amorphous indium gallium oxide with an atomic In:Ga ratio of 1:1, O atom (neighbours In at 2.04 Å (which has 6 O), In at 2.14 Å (5 O), In at 2.15 Å (7 O); 3.4 Å from the defect) at an O vacancy (charge 0; the missing O was bonded to 1 In and 2 Ga; nearest metals Ga at 1.4 Å, Ga at 1.6 Å, In at 2.6 Å, In at 3.8 Å and In at 3.9 Å); LAK with a full core hole on r2SCAN geometries (remark: such values missed their lab check; a learned potential made the glass); ΔE_onset (O K-edge XAS, relative to the same atom without the defect): -0.48 eV; O K-edge XANES centroid shift (same atom, with defect minus without): 0.34 eV
gas-phase dissociative electron attachment e⁻ + AlCl3(NCMe) → AlCl3⁻ + MeCN, NCMe: acetonitrile; B2GP-PLYP-D3(BJ)//ωB97X-D3(BJ) (remark: not checked against measurements); thermodynamic threshold energy at 0 K: -0.06 eV
C–N bond cleavage in chemisorbed CN, leaving C and N adatoms on W(110); RPBE//rev-vdW-DF2; intrinsic activation energy of the surface step, from the adsorbed reactant: 1.49 eV
gaseous FeCl2(CO)3, name: tricarbonyldichloroiron; r2SCAN-D4//ωB97X-D3(BJ) (remark: not checked against measurements; a ground state's spin is unsure); vertical ionization energy: 8.71 eV; IE_ad: 8.41 eV; vertical EA: 1.88 eV; EA_adiab: 3.86 eV